First-principles data

AuPt2 in P-3m1, trigonal / DFT (PBEsol) / electronic DOS in a window of about ±0.2 eV centered on the Fermi energy: 1.172 states/eV per atom / avg. Fermi velocity vF: 4.171 10⁵ m/s / isotropically averaged Drude plasma energy: 6.989 eV / ħω_p,ab: 7.358 eV / Drude ħω_p (c-axis component): 6.188 eV / (ρλ)_avg over directions: 5.662 10⁻¹⁶ Ω m²
ZnY3Mg3Si2 in P-62m, hexagonal / hybrid DFT (HSE06) / electronic DOS in a window of about ±0.2 eV centered on the Fermi energy: 0.421 states/eV per atom
AlPtMo3Nb3 in Pmm2, orthorhombic / DFT (LDA) / electronic DOS in a window of about ±0.2 eV centered on the Fermi energy: 1.101 states/eV per atom
Sc4C2SbTe in P-6m2 / DFT (PBEsol) / electronic DOS in a window of about ±0.2 eV centered on the Fermi energy: 0.319 states/eV per atom / Voigt–Reuss–Hill shear modulus: 65.64 GPa / E_VRH: 163.6 GPa / single-crystal elastic constant C11: 192.5 GPa / single-crystal elastic constant C12: 61.88 GPa / single-crystal elastic constant C13: 66.53 GPa
Ta2SiC in R-3m, rhombohedral, on the lattice of Ta2GaC / hybrid DFT (HSE06) / electronic DOS in a window of about ±0.2 eV centered on the Fermi energy: 0.537 states/eV per atom / avg. Fermi velocity vF: 5.957 10⁵ m/s
MoW2Ta2 in I4mm, tetragonal / r2SCAN+SOC / electronic DOS in a window of about ±0.2 eV centered on the Fermi energy: 0.479 states/eV per atom
ZnCuPtHf in F-43m, cubic, on the lattice of TaPtCuZn / hybrid DFT (HSE06) / electronic DOS in a window of about ±0.2 eV centered on the Fermi energy: 0.446 states/eV per atom / avg. Fermi velocity vF: 5.728 10⁵ m/s
CoBa2O3 in Immm, orthorhombic / DFT (LDA) / electronic DOS in a window of about ±0.2 eV centered on the Fermi energy: 0.864 states/eV per atom / spin polarization around the Fermi energy: -88.18 %
SnAuLa in P63mc, hexagonal, +2% biaxial strain in the (0001) plane / vdW-DF (remark: doubtful: the average over energy may be far from the value at the Fermi level itself, and can even change the other way) / electronic DOS in a window of about ±0.2 eV centered on the Fermi energy: 0.246 states/eV per atom
Cu4AuEr in F-43m, cubic, +2.4% biaxial strain in the (001) plane, other dimensions held / DFT (PBEsol) / electronic DOS in a window of about ±0.2 eV centered on the Fermi energy: 1.451 states/eV per atom / spin polarization around the Fermi energy: -57.19 % / maximum atom-resolved spin moment: 2.581 μ_B / energy relative to the unstrained structure: 13.97 meV atom⁻¹ / mean in-plane stress σ∥ (positive = tensile): 5.896 GPa
BaIrRhC2 in I-4m2, on the lattice of BaIrRhB2 / DFT (r2SCAN) / electronic DOS in a window of about ±0.2 eV centered on the Fermi energy: 0.277 states/eV per atom / isotropically averaged Drude plasma energy: 2.297 eV / ħω_p,ab: 2.210 eV / Drude ħω_p (c-axis component): 2.462 eV / (ρλ)_avg over directions: 39.88 10⁻¹⁶ Ω m² / ρλ perpendicular to the c-axis: 47.16 10⁻¹⁶ Ω m²
PdRuZr4 in P4/mmm, tetragonal / hybrid DFT (HSE06) / electronic DOS in a window of about ±0.2 eV centered on the Fermi energy: 0.642 states/eV per atom
CaCu4Tl in F-43m / rSCAN / electronic DOS in a window of about ±0.2 eV centered on the Fermi energy: 0.452 states/eV per atom
AlTa5 in Cmmm, orthorhombic / r2SCAN+SOC / electronic DOS in a window of about ±0.2 eV centered on the Fermi energy: 0.972 states/eV per atom
SnGe in Pmna, orthorhombic, -1% uniaxial strain along [010] / DFT (r2SCAN) / electronic DOS in a window of about ±0.2 eV centered on the Fermi energy: 0.069 states/eV per atom / energy relative to the unstrained structure: 0.806 meV atom⁻¹ / stress along the uniaxial loading direction (positive for tension): -0.946 GPa
Ni2RhTi in I4/mmm, tetragonal / PBEsol+SOC / electronic DOS in a window of about ±0.2 eV centered on the Fermi energy: 1.125 states/eV per atom / maximum atom-resolved spin moment: 0.314 μ_B / max. abs. orbital moment on a single atom: 0.031 μ_B